Q: What does r2SCAN give for Si on Ti's site in amorphous TiSi (mean over sites) (remark: not checked against measurements; a learned potential made the glass; some hops differ from the host atom's; only 2 sites gave a value; sites were chosen for an easy hop of the host's atom)?
A: The binding energy of the solute–V_Ti pair at neighbouring sites (positive = bound) is -0.27 eV and the ΔQ relative to Ti self-diffusion (ΔE_m − E_b, vacancy mechanism, E_b > 0 for attraction) is -0.31 eV.

Q: What does r2SCAN give for gallium in place of an titanium atom in amorphous TiB₂ (mean over sites) (remark: not checked against measurements; a learned potential made the glass; some hops differ from the host atom's; sites were chosen for an easy hop of the host's atom)?
A: The binding energy of the solute–V_Ti pair at neighbouring sites (positive = bound) is 0.26 eV.

Q: What does PBEsol on r2SCAN geometries give for palladium in place of an titanium atom in amorphous Ti₄₂Si₈N₅₀ (mean over sites) (remark: not checked against measurements; a learned potential made the glass; some hops differ from the host atom's; only 2 sites gave a value; sites were chosen for an easy hop of the host's atom)?
A: The binding energy of the solute–V_Ti pair at neighbouring sites (positive = bound) is -0.16 eV.

Task: estimate the r2SCAN result for V on Ti's site in amorphous Ti42Si8N50 (mean over sites) (remark: not checked against measurements; a learned potential made the glass; sites were chosen for an easy hop of the host's atom).
Answer: binding energy of the solute–V_Ti pair at neighbouring sites (positive = bound) -0.02 eV